Calculated properties

At the r2SCAN+rVV10, without spin-orbit coupling, averaged at 300 K, over all directions level, ordered Ga₀.₅Al₀.₅SiAs (#186) shows an average hole effective mass of 0.63 m_e. According to HSE06 hybrid DFT, CaCoTi2O6 (P42/nmc) has a volume per atom of 10.4 A^3/atom. According to r2SCAN+rVV10, PbZr₄S₇(0001) (#166) has an E_surf of 0.17 J m-2. At the HSE06+D3 level, ordered W₀.₅Mo₀.₅SeS (#51) shows a net magnetic moment μ of 0.00 μ_B/atom. According to a fit to the RPA's screening (on r2SCAN's bands), K3Ta3O6(BO3)2 (P-62m) has an inverse screening length μ of 1.35 Å⁻¹. According to r2SCAN+rVV10, TlSbS2 (P21/c) has an E_f of -0.38 eV/atom. According to r2SCAN+U, Li₂Cu₆Ti₃GeO₁₂ (#2) has a bulk modulus of 128 GPa. According to r2SCAN meta-GGA, Zr₆TaN₇ (#148) has a bulk modulus of 274 GPa.